First-principles data

BaHfAsPO8 in Cm, #8
functional: r2SCAN meta-GGA
formation energy: -2.8 eV per atom

LaScB2O6 in R-3, #148
functional: RS-DDH
theoretical widest gap near the Fermi level: 7.784 eV
theoretical gap between filled and empty levels: 7.784 eV

cobalt sulfate in Pnma, #62, neutral Co_{S}, supercell size: 48 atoms, reference: pure elements
functional: DFT (PBEsol)
remark: not the ground state; doubtful
formation energy: 2.2 eV

SrAgAl2Si in Imm2, #44, (010)-oriented surface, 8.8 Å thick film
functional: HSE12s
work function: 3.7 eV